r2SCAN+rVV10 with HSE06 band edges predicts that a Ho substitutional on Sr in GaPSiSr2 in P2_1/m, monoclinic (2e site, x = 0.23, y = 0.25, z = 0.96, in the growth limit that most favours the defect) (remark: further charges may be stable) has a formation energy (charge +1, Fermi level at VBM) of 0.55 eV and a formation energy (charge 0, Fermi level at VBM) of 0.98 eV.